At the DFT (PBEsol) level, ordered Si0.5Ge0.5O2 (space group #20) shows a lattice constant a of 7.076 Å, a lattice parameter b of 7.080 Å, a c of 7.014 Å, a mass density of 3.114 g cm⁻³, a mean distance to the closest neighbouring atom of 1.649 Å and a mean interatomic distance between germanium and its 4 nearest neighbouring atoms of 1.742 Å.
According to vdW-DF-C09, orthorhombic SrHfO3(100) (space group #62) (5.8 Å film) (remark: doubtful: it includes the strain energy of another functional's geometry) has an E_surf of 1.56 J/m2.
According to PBE+D3(BJ), Zn-site Ag (Ag_{Zn}) in ordered Mg0.5Zn0.5Se (space group #160) (1 in 7) has a computed largest energy gap near the Fermi level of 1.598 eV and a computed gap between the highest occupied and lowest unoccupied levels of 0.000 eV.
According to DFT (r2SCAN), F substituting for O (site 8 of 10) in Ta3NbO10 (space group Pm) (10% F) (remark: doubtful: the moment doesn't fit the electron count, so bands are partly filled on this k-mesh) has a total spin magnetic moment of the cell of 0.626 μB and a largest local magnetic moment (spin contribution) of 0.262 μB.
At the DFT (PBE) level, Ti12AlIn3N4 (space group Im-3m) shows a lattice constant a of 8.367 Å.
According to DFT (PBEsol), neutral O in an interstitial position (O_{i}) in K3ClI2 (space group #12) (under +2.4% of biaxial strain in the (11-20) plane (on the ordered crystal's own axes), 24-atom cell, from the pure elements) has a ΔEf of 0.45 eV.
At the rVV10 level, a sheet of ordered GaSe0.75S0.25 (space group #8) (2 layers) (remark: doubtful) shows an ionization energy of 5.57 eV.
At the DFT (PBEsol) level, the (0001) surface of ilmenite-type ZnTiO3 (space group R-3) (9.2 Å film) shows an ionization energy of 6.50 eV.
At the DFT (LDA) level, Cu3Au-type PdAu3(111) (9.3 Å film) (remark: doubtful) shows a density of states within about 0.2 eV of the Fermi energy of 0.405 states/eV per atom.
According to DFT (LDA), Ge2SbGaTe5 (space group #156) has a density of states within about 0.4 eV of the Fermi energy of 0.326 states/eV per atom.
According to DFT (PBEsol), RuCuAl4(101) (space group #123) (10.0 Å film) has a work function of 4.33 eV.
At the PW91 level, Sn-site Bi (Bi_{Sn}) in Co3InSnS2 (space group #166) (1 in 4) (remark: doubtful: it includes the strain energy of another functional's geometry) shows a substitution energy E_sub of 0.80 eV.
At the DFT (PBE) level, Hf6SnSiO16 (space group #12) shows a maximum phonon frequency at Γ (simulation cell) of 801.5 1/cm, a mixing enthalpy with respect to C2/m Hf3SiO8 and C2/m Hf3SnO8 of 20.64 meV per atom and a directionally averaged hole effective mass (harmonic mean) of 2.461 m₀.
According to DFT (PBE), Co-site Ni (Ni_{Co}) in Co2ZrSi2 (space group #139) (1 in 10) (remark: doubtful: it includes the strain energy of another functional's geometry) has a substitution energy E_sub of 0.02 eV.
At the DFT (PBE) level, ordered Al0.75In0.25Sb (space group #215) shows a transverse sound velocity vt of the polycrystalline aggregate of 2.422 km s⁻¹ and a ΘD (elastic) of 253.7 K.
At the DFT (PBE) level, InGaNAs (space group #156) (remark: without LO-TO splitting) shows a highest optical phonon frequency at Γ of 466 1/cm.
At the PET-OMAD-S (machine-learned potential) level, AlIn5P3As3 (space group #8) shows a GH of 28.57 GPa, a Young's modulus (Voigt–Reuss–Hill average) of 74.16 GPa, a maximum phonon frequency at Γ (simulation cell) of 390.1 1/cm and a mixing enthalpy with respect to Cm Al2PAs and Cm In2PAs of 4.120 meV per atom.
According to SevenNet-0+D3(BJ) (machine-learned potential), ordered MgCl0.5Br1.5 (space group #10) has an E_f of -1.83 eV atom⁻¹.
At the DFT (r2SCAN) level, neutral antisite Pt on the Ni sublattice (Pt_{Ni}) in MoPtNi (space group #44) (27-atom cell) shows a density of states within about 0.4 eV of the Fermi energy of 0.628 states/eV per atom.
At the DFT (PBE) level, a neutral Ge interstitial (Ge_{i}) in Mg2GeSiO6 (space group #146) (40-atom cell) shows a computed largest energy gap near the Fermi level of 1.932 eV and a computed gap between the highest occupied and lowest unoccupied levels of 1.932 eV.
At the rev-vdW-DF2 level, WC-type MoP(11-20) (4.8 Å film) shows a work function of 4.98 eV.
According to DFT (PBEsol), neutral antisite Cd on the Hg sublattice (Cd_{Hg}) in Cd2HgSe3 (space group #156) (24-atom cell) has a mean outward displacement of first-shell atoms from the defect site of -0.016 Å and a maximum host-atom displacement of 0.016 Å.
At the DFT (LDA) level, Ni3Sn4(110) (space group #12) (11.6 Å film) shows a density of states within about 0.2 eV of the Fermi energy of 0.651 states/eV per atom.
According to DFT (PBEsol), F substituting for O (next to 1 Mg and 3 Mo) in Mg2Mo3O8 (space group P63mc) (1 in 16) (remark: doubtful: the cells may differ in a second way, such as a distortion that only some of them made, so their differences needn't come from the stated change) has a substitution energy E_sub of 0.41 eV.